{"compound": "ScIrCoB2", "space_group": "I-4m2, no. 119", "method": "r²SCAN+rVV10", "density of states within about 0.4 eV of the Fermi level [states/eV per atom]": 0.436}
{"compound": "ScInCrWO8", "space_group": "P3m1, no. 156", "method": "DFT (PBEsol)", "volume [Å³/atom]": 16.9}
{"compound": "Co4PdPt4Ni4", "space_group": "I4/m, no. 87", "method": "DFT (PBEsol)", "density [g/cm³]": 14.06, "mean distance to the nearest neighbour [Å]": 2.501, "lattice constant a [Å]": 9.381, "lattice constant c [Å]": 3.642, "mean distance from Pt to its 12 nearest neighbours [Å]": 2.617, "mean distance from Pd to its 12 nearest neighbours [Å]": 2.672}
{"compound": "FePd2Ni6 (001) surface", "space_group": "C2/m, no. 12", "system": "t_film = 10.8 Å", "method": "DFT (PBEsol)", "work function [eV]": 4.95}
{"compound": "ScSe2", "system": "zirconium replacing scandium in a sheet, 1/12 substitution", "method": "hybrid DFT (HSE06)", "lattice constant a [Å]": 3.867, "lattice constant b [Å]": 7.073, "height between the outermost atoms [Å]": 3.405, "mean distance from the doped site to its 6 nearest neighbours [Å]": 2.705, "change in area per atom [%]": -0.539}
{"compound": "Fe2Ge (100) surface", "space_group": "I4/mmm, no. 139", "system": "t_film = 7.6 Å", "method": "r²SCAN+rVV10", "remark": "doubtful: it includes the strain energy of another functional's geometry", "surface energy [J/m2]": 1.95}
{"compound": "CsCrTe2", "space_group": "C2/m", "method": "PBEsol+SOC", "largest spin moment on one atom [μB]": 3.158, "largest orbital moment on one atom, in size [μB]": 0.021}
{"compound": "fcc nickel", "system": "lead at a substitutional site, 1/27 substitution", "method": "DFT (PBEsol)", "remark": "doubtful", "net spin moment of the cell [μB]": 14.32}
{"compound": "Pb2AuI7", "space_group": "P-1, no. 2", "method": "hybrid DFT (HSE06)", "calculated gap between filled and empty levels [eV]": 1.570}
{"compound": "ZrSn4S2Se8", "space_group": "P3m1, no. 156", "system": "neutral vacancy on the selenium sublattice (site 1 of 8), supercell size: 45 atoms", "method": "DFT-LDA", "calculated widest gap near the Fermi level [eV]": 0.336, "calculated gap between filled and empty levels [eV]": 0.336}
{"compound": "Co3C2Se2O10", "space_group": "C2/m, no. 12", "system": "iron replacing cobalt (site 1 of 2), 1/6 substitution", "method": "DFT (PBEsol)", "net spin moment of the cell [μB]": 19, "largest spin moment on one atom [μB]": 3.564}
{"compound": "MgY6Ru5", "space_group": "C2/m, no. 12", "method": "optPBE-vdW", "density of states within about 0.4 eV of the Fermi level [states/eV per atom]": 0.646}
{"compound": "1T-ZrTe2", "space_group": "P-3m1", "system": "Ba substituting for Zr, 1 in 9", "method": "rVV10", "density of states within about 0.4 eV of the Fermi level [states/eV per atom]": 0.365}
{"compound": "Ta2VO6", "space_group": "C2/m", "system": "(010) surface, 7.4 Å film", "method": "r²SCAN+rVV10", "calculated band gap [eV]": 0.68}
{"compound": "Sn3Ge2", "space_group": "Cm", "method": "hybrid DFT (HSE06)", "density of states within about 0.4 eV of the Fermi level [states/eV per atom]": 0.379}
{"compound": "MnNi5", "system": "(10-10) film, thickness ≈ 7 Å, indexed as {11-20} in the underlying hexagonal cell, Pt substituted for the outermost Ni", "method": "HISS", "net magnetic moment [μB/atom]": 1.31}